Computed values

Within r²SCAN, P at the Se position in HgCd2S2Se (Imm2) (1 of 5 replaced) (remark: doubtful: the moment doesn't fit the electron count, so bands are partly filled on this k-mesh) is found to have a cell spin magnetic moment of 0.853 Bohr magnetons and a maximum site-projected spin moment of 0.185 Bohr magnetons.

Cu at the Ge position (site 2 of 3) in wollastonite-type CaGeO3 (1 of 6 replaced) was studied in r²SCAN, where its cell spin magnetic moment equals 3 Bohr magnetons and its maximum site-projected spin moment equals 1.085 Bohr magnetons.

Within PBEsol, N at the O position in Lu2O2S (P-3m1) (1 of 12 replaced) (remark: doubtful: the moment doesn't fit the electron count, so bands are partly filled on this k-mesh) is found to have a cell spin magnetic moment of 0.860 Bohr magnetons and a maximum site-projected spin moment of 0.402 Bohr magnetons.

Sn at the P position (3-fold site) in BaP3 (C2/m) (1 of 24 replaced) was studied in HSE06 (remark: doubtful), where its cell spin magnetic moment equals 0.500 Bohr magnetons and its maximum site-projected spin moment equals 0.055 Bohr magnetons.

Within PBEsol, W substituting for Nb in CsNbCl6 (R-3m) (1 in 4) is found to have a cell spin magnetic moment of 1 Bohr magnetons and a maximum site-projected spin moment of 0.569 Bohr magnetons.

Al at the Sn position (site 1 of 2) in Sn2LiNaBr6 (R3) (1 of 6 replaced) was studied in LDA, where its cell spin magnetic moment equals 1 Bohr magnetons and its maximum site-projected spin moment equals 0.214 Bohr magnetons.

Within r2SCAN+D4, Se at the N position (4-fold site) in K2BC3N3 (Fdd2) (1 of 12 replaced) is found to have a cell spin magnetic moment of 1 Bohr magnetons and a maximum site-projected spin moment of 0.335 Bohr magnetons.

Within r²SCAN, P at the Sn position in SnSr2O4 (P42/ncm) (1 of 4 replaced) (remark: doubtful) is found to have a cell spin magnetic moment of 0.375 Bohr magnetons and a maximum site-projected spin moment of 0.076 Bohr magnetons.